* trigonal Ni2Al3 (P-3m1), C at a vacancy of Ni near Ni on Al's site, replacing a single Al atom at Wyckoff position 2d: r2SCAN (remark: another form has nearly the same energy) Δr(C, nearest ideal Ni site) 0.79 Å